Comparing methods with experiment: density

Nb2SnC MAX phase (P63/mmc): calculated: DFT-r2SCAN 8.26 g/cm³; r2SCAN+rVV10 8.32 g/cm³; DFT-PBE 8.18 g/cm³; DFT-PBEsol 8.446 g/cm³ | experiment: 8.4 g/cm³ (theoretical density from lattice parameters)
K3HS2O8 (C2/c): calculated: DFT-r2SCAN 2.62 g/cm³ | experiment: 2.59 g/cm³ (monoclinic)
Cs2S2 (Immm): calculated: r2SCAN+rVV10 3.3 g/cm³; DFT-r2SCAN 3.18 g/cm³; DFT-HSE06 3.157 g/cm³; DFT-PBE 3.11 g/cm³ | experiment: 3.83 g/cm³
CuAsSe (Pbcn): calculated: DFT-r2SCAN 5.62 g/cm³; r2SCAN+rVV10 5.71 g/cm³ | experiment: 5.5 g/cm³ (single crystal, measured density)
double perovskite Sr2FeMoO6 (I4/m): calculated: DFT-r2SCAN 5.73 g/cm³; DFT-PBE 5.59 g/cm³; r2SCAN+U 5.71 g/cm³ | experiment: 5714 kg/m³, or 5.714 g/cm³ (tetragonal double perovskite)
Ba(IO3)2·H2O (C2/c): calculated: r2SCAN+rVV10 4.82 g/cm³; DFT-r2SCAN 4.66 g/cm³ | experiment: 4.657 g/cm³ (monoclinic, 291 K)
Bi2Te2S (R-3m): calculated: HSE06+D3 7.94 g/cm³; PBE+D3(BJ) 7.653 g/cm³ | experiment: 7.3 g/cm³ (tetradymite, natural mineral); 7.5 g/cm³ (tetradymite, natural mineral)
RhPSe (P213): calculated: DFT-r2SCAN 7.15 g/cm³; r2SCAN+rVV10 7.21 g/cm³; r2SCANh 7.23 g/cm³; DFT-HSE06 7.294 g/cm³ | experiment: 7.26 g/cm³ (pyrite type, 298 K, ordered, X-ray density)
leningradite PbCu3V2O8Cl2: calculated: r2SCAN+U 4.99 g/cm³; DFT-r2SCAN 5.03 g/cm³ | experiment: 4.81 g/cm³ (leningradite, single crystal, measured specific gravity); 4.97 g/cm³ (leningradite, single crystal, calculated from X-ray cell)
Zn3(PO4)2 (C2/c): calculated: DFT-HSE06 3.46 g/cm³; DFT-PBE 3.586 g/cm³; r2SCAN+rVV10 4.24 g/cm³ | experiment: 3.83 g/cm³ (monoclinic)
TcCl4 (Pbca): calculated: r2SCAN+rVV10 3.28 g/cm³ | experiment: 3.3 g/cm³
cubic RbMnF3: calculated: r2SCAN+rVV10 4.39 g/cm³; DFT-PBEsol 4.403 g/cm³; r2SCANh 4.36 g/cm³; r2SCAN+U 4.29 g/cm³; DFT-r2SCAN 4.32 g/cm³; DFT-PBE 4.16 g/cm³; DFT-HSE06 4.25 g/cm³ | experiment: 4.298 g/cm³ (single crystal, 298 K, X-ray lattice constant)